Calculated properties

r²SCAN predicts that LaTe2 (P4/nmm) has a net magnetic moment μ of 0.0 Bohr magnetons per atom.